Simulation summary

formula	case	functional	remark	transition state energy ETS (referenced to the free gas and pristine glass) [eV]
organosilicate glass (SiCOH) in porous form (methyl:Si = 2:3, cell formula Si27C18O45H54)	reaction Si-CH3 + CH3OH → Si-OCH3 + CH4 of one molecule with one Si-CH3 bond, minimum encountered when sampling such bonds	r²SCAN+rVV10	barely checked against measurements; the glass is a bond-switching model; probably about 0.2 eV too low, to judge by coupled cluster on molecules	1.47